According to DD-r2SCAN, the Be_Ga–V_Ga complex in wurtzite gallium nitride (P63mc, no. 186) (total spin moment of 1 μB in the +1 charge state and 0 μB in the 0 charge state, with a metastable structure in the 0 charge state) (remark: the same atoms are lower as another defect; such values missed their lab check) has an E_rel (q = +1, from the q = 0 geometry) of 0.70 eV, a Huang-Rhys parameter for charge state +1, from the relaxed geometry of charge state 0 of 15, an effective harmonic phonon energy of the q = +1 potential energy curve in the +1/0 configuration coordinate diagram of 42 meV, an E_rel (q = 0, from the q = +1 geometry) of 0.72 eV, a Huang-Rhys parameter for charge state 0, from the relaxed geometry of charge state +1 of 15 and an effective harmonic phonon energy of the q = 0 potential energy curve in the +1/0 configuration coordinate diagram of 44 meV.
At the r2SCAN+rVV10 level, a Cl atom (bonded to 3 W of the surface; one of 3 alike) of the adsorbed product of the step TiCl2* → TiCl* + Cl* (earlier: TiCl4 dissociates at its bond to Cl, then the fragment gives Cl to the face) on pristine W(110) (adsorption density 0.88 nm⁻²) (remark: the product may have lower forms) shows a closest Cl–W contact distance to the surface of 2.50 Å, a longest Cl–W bond length to the surface of 2.59 Å and a z − z(top heavy atom of the adsorbate-free surface) of 1.9 Å.